{"formula": "Zr2Al2O7 in non-crystalline form", "case": "reaction Zr-O + H2 → Zr-H + H-O of one molecule with one Zr-O bond, product side, one reacting bond of 2.23 Å picked for a low-energy TS, attacked Zr centre bearing 7 O, departing O bearing 3 Zr at 87° and 146° to the reacting bond", "xc": "r2SCAN+rVV10", "remark": "a learned potential made the glass; other bonds change too", "Zr–O distance (attacked atom to leaving atom) [Å]": 2.89, "separation between the Zr under attack and the incoming molecule's attacking H [Å]": 2.11, "internuclear distance r between the attacking and transferred H atoms of the molecule [Å]": 2.17, "O(leaving)–H(transferred) distance [Å]": 1.01}
{"formula": "ZrSiO4 in non-crystalline form", "case": "reaction Zr-O + NH3 → Zr-NH2 + H-O of one molecule with one Zr-O bond, at one 1.93 Å bond picked for a low transition state and for a low product, with the attacked Zr bonded to 7 O, and the leaving O to 2 Zr at an angle of 116° to the bond, in the product", "xc": "r2SCAN+rVV10", "remark": "a learned potential made the glass; other bonds change too; the attacked bond doesn't fully break", "Zr–O distance (attacked atom to leaving atom) [Å]": 2.12, "distance between the attacked Zr and the N of the molecule [Å]": 2.20, "N(molecule)–H(transferred) distance [Å]": 2.56, "O(leaving)–H(transferred) distance [Å]": 1.00}